Simulation summary

r²SCAN gives aluminum rhodium fluoride (AlRhF6) in R-3 (uniaxially strained by +1.5% along [1-100]) a mean lateral strain ε_lat of -0.224 %.